Computed values

compound	case	method	remark	equilibrium trap charge state with the Fermi level at Ev of Al0.25Ga0.75N [e]
an N vacancy near the interface of SiO2 on the polar faces of Al0.25Ga0.75N	1.3 Å into the Al0.25Ga0.75N from interface 1, the metal face, (0001), of Al0.25Ga0.75N against SiO2	TASK	one site in one model; shallow levels aren't counted; the defect moves or rebonds away from this site	3